r2SCAN+rVV10 shifted to the HSE06 gap run on Ac₂Cl₂Sn (P3̄m1, No. 164) finished: n_o(589 nm) = 2.47, n_c(589 nm) = 3.56
r2SCAN run on Au₃Ba₂Sb (Fmmm, No. 69) finished: electric field gradient V_zz at Sb = -23.0 ×10²¹ V/m², EFG asymmetry (Sb) = 0.03, abs(C_Q) for Sb = 302 MHz, highest Sb NQR frequency = 90.6 MHz
r2SCAN run on Na3Li(NO3)4 (R32) finished: mean Bader atomic volume of sodium = 8.4 Å^3, mean Bader atomic volume of lithium = 4.3 Å^3, mean Bader atomic volume of nitrogen = 5.9 Å^3, mean Bader atomic volume of oxygen = 15.9 Å^3
r2SCAN run on CaCo₃P₂ (C2/m, No. 12) finished: saturation magnetization = 0.036 T, spin polarisation at the Fermi level = 10 %
HSE06 run on Ba₂O₃Ru (Immm, No. 71) finished: calculated electronic band gap = 1.25 eV
r2SCAN run on Au₁₅Ca₂Sn₂ (R3̄m, No. 166) finished: 450 nm reflectance = 52 %, 550 nm reflectance = 58 %, 633 nm reflectance = 67 %, 650 nm reflectance = 68 %
HSE06 run on C₁₅H₁₂S₈ (P2₁/c, No. 14) finished: calculated E_g^dir = 2.55 eV, calculated SOC-corrected band gap = 2.55 eV
r2SCAN run on CaCs₂O₆Te₂ (R3̄m, No. 166) finished: O 2p electron count per atom (filled states) = 5.1, centre of gravity of the occupied O 2p states with respect to the top of the valence band = -1.80 eV
r2SCAN run on AlNaO₈S₂ (C2/m, No. 12) finished: stiffness coefficient c46 = -16.3 GPa
r2SCAN shifted to the HSE06 gap run on B₄H₁₂O₃Sr₃ (Cmc2₁, No. 36) finished: n_∞ = 1.62, high-frequency dielectric constant = 2.62, n at 589 nm = 1.63, optical birefringence (λ → ∞) = 0.015, birefringence Δn at 589 nm = 0.016, V-number = 54
r2SCAN run on Ni₂Pt (C2/m, No. 12) finished: resistivity × MFP, worst axis = 10.5 ×10⁻¹⁶ Ω m², degree of transport spin polarisation = 33 %
r2SCAN+U run on Ba₂NpO₆U (P1̄, No. 2) finished: formation energy from the elements = -3.48 eV atom⁻¹
r2SCAN+rVV10 run on P₂Se₆Si (R3, No. 146) finished: mean atomic volume = 24.3 Å3/atom
r2SCAN+rVV10 run on C3N (Cmmm) finished: solar absorptance α_s (opaque) = 81 %, visible light transmittance of a 10 nm film = 74 %, hyperbolic spectral bandwidth Δ(ħω) = 0.00 eV, avg. Im ε_inter for λ from 800 to 2500 nm = 5.4
r2SCAN+rVV10 run on As₄Te₃ (R3̄m, No. 166) finished: imaginary part of the interband dielectric function at 0.5 eV = 52, imaginary part of the interband dielectric function at 0.75 eV = 66, imaginary part of the interband dielectric function at 1 eV = 75, imaginary part of the interband dielectric function at 1.25 eV = 87, imaginary part of the interband dielectric function at 1.5 eV = 77, imaginary part of the interband dielectric function at 2 eV = 57
r2SCAN run on Ga₂NiRh₄Zn (P4/mmm, No. 123) finished: saturation magnetization = 0.25 T, spin polarisation at the Fermi level = -43 %
HSE06 run on Cs4RuO4 (C2/m) finished: calculated E_g^dir = 2.10 eV
r2SCAN+rVV10 run on BaGeHgS₄ (Ama2, No. 40) finished: mass per unit volume = 4.83 g cm⁻³
r2SCAN+rVV10 run on RbSrSbS4 (P21/m) finished: hole mass along the b-axis = 0.30 m₀, hole effective mass m_h* at 7° from [100] = 12 m₀, m_h* (7° from c*) = 28 m₀
r2SCAN run on LiPt3B (P-62m) finished: Pt 5d electron count per atom (filled states) = 8.9, DOS-weighted average of E − E_F over occupied Pt 5d states = -3.63 eV, B 2p electron count per atom (filled states) = 2.5, DOS-weighted average of E − E_F over occupied B 2p states = -5.39 eV
r2SCAN run on MgPd₉Ta₂ (I4/mmm, No. 139) finished: wavelength of the dip in R(λ) = 440 nm, minimum reflectance of the dip = 56 %
r2SCAN+rVV10 run on CH₂ClHgN₅ (P2₁/c, No. 14) finished: Hg 5d electron count per atom (filled states) = 9.8, centre of gravity of the occupied Hg 5d states with respect to the top of the valence band = -5.63 eV, C 2p electron count per atom (filled states) = 2.0, centre of gravity of the occupied C 2p states with respect to the top of the valence band = -6.88 eV, N 2p electron count per atom (filled states) = 3.6, centre of gravity of the occupied N 2p states with respect to the top of the valence band = -5.11 eV
r2SCAN run on Nb₅Ta₂ (R3̄m, No. 166) finished: density of states at the Fermi level = 1.35 per eV per atom
r2SCAN run on AgAu7In2Sn2 (I4/mmm) finished: In 5p electron count per atom (filled states) = 1.9, DOS-weighted average of E − E_F over occupied In 5p states = -3.21 eV, Sn 5s electron count per atom (filled states) = 1.7, DOS-weighted average of E − E_F over occupied Sn 5s states = -6.95 eV, Sn 5p electron count per atom (filled states) = 2.5, DOS-weighted average of E − E_F over occupied Sn 5p states = -3.35 eV
r2SCAN shifted to the HSE06 gap run on SrNbO2N (I4cm) finished: direct absorption onset at α = 1 μm⁻¹ = 3.81 eV, calculated offset of the absorption onset above the band gap = 1.07 eV, direct absorption onset at α = 10 μm⁻¹ = 4.52 eV, direct optical absorption coefficient α at λ = 589 nm = 0.00 per μm, ideal solar cell efficiency η (thickness L = 0.5 μm, direct absorption) = 1.3 %
r2SCAN run on BaGa₂Mg₂Pd₂ (R3̄m, No. 166) finished: average QTAIM charge of Ba = 1.22 e, average QTAIM charge of Mg = 1.54 e, average QTAIM charge of Pd = -1.51 e, average QTAIM charge of Ga = -0.63 e
r2SCAN run on P₄Sc₂TiZr (P2/m, No. 10) finished: N_3d(E_F) of Sc in states/(eV·Sc atom) = 0.38, N_4d(E_F) of Zr in states/(eV·Zr atom) = 0.73, N_3d(E_F) of Ti in states/(eV·Ti atom) = 1.60, N_3p(E_F) of P in states/(eV·P atom) = 0.12
HSE06 run on F₇Sm₂Tl (Cmmm, No. 65) (remark: 4f levels left out) finished: calculated electronic band gap = 6.67 eV
r2SCAN+U run on Al₂La₃O₉Ti (C2/m, No. 12) finished: La 5d electron count per atom (filled states) = 1.1, centre of gravity of the occupied La 5d states with respect to the top of the valence band = -5.72 eV, La 4f electron count per atom (filled states) = 0.2, centre of gravity of the occupied La 4f states with respect to the top of the valence band = -4.62 eV, Al 3p electron count per atom (filled states) = 0.6, centre of gravity of the occupied Al 3p states with respect to the top of the valence band = -6.94 eV
r2SCAN run on Ir₂Sr₂Zn (Immm, No. 71) finished: volume-normalized absorption cross section of a small nanosphere in water (400–700 nm) = 17 μm²/μm³, volume-normalized absorption cross section of a small nanosphere in water (700–1350 nm) = 6.0 μm²/μm³
r2SCAN run on MnPt5Bi (P4/mmm) finished: DOS at the Fermi level (SOC included) = 0.47 per eV per atom
r2SCAN run on Ag₂Al₉Ca₃ (Immm, No. 71) finished: bulk modulus B = 67 GPa